optB88-vdW//rev-vdW-DF2 run on CH₂ on Al/Co-terminated CoAl(110) with 7.7 preadsorbed CH₃ per nm², cell cross-section 0.91 nm^2 (remark: the same calculation in rev-vdW-DF2 missed its lab check on clean surfaces) finished: formation energy with CH₄(g) and H₂(g) as reference states = 1.75 eV, weakening of adsorption relative to the clean surface (positive if weaker) = 0.85 eV
DFT (r2SCAN) run on single H₂O (molecular or dissociated into 2 OH) in a-GaZnO (Ga:Zn = 5:1), at a site beside a void where it rests at charge 0 as a whole molecule, with O bonded to Ga at 2.14 Å, Fermi level at the conduction band minimum, against water vapour (remark: a learned potential made the glass; not checked against measurements, and a related check on crystals missed; without dispersion; one site in one model) finished: defect formation energy E^f[X^q] for q = 0 = -0.46 eV
HISS run on interstitial F near the interface of amorphous HfO2 on amorphous InGaZn4O7, 0.4 Å into the amorphous InGaZn4O7 from interface 2, bonded to 2 Hf at charge +1, bonded to 1 Hf at charge -1, Fermi level at the VBM of amorphous InGaZn4O7, against F2 molecules (remark: one site in one model; its depth differs with its charge; not checked against measurements) finished: E^f (q = -1) = 0.62 eV
optB88-vdW//rev-vdW-DF2 run on AlClI on the Al-terminated (100) surface of NiAl (remark: the same calculation in rev-vdW-DF2 missed its lab check; some starts fell apart, so it may be short-lived) finished: formation energy referenced to solid Al and gas-phase HCl, HI and H₂ = -4.05 eV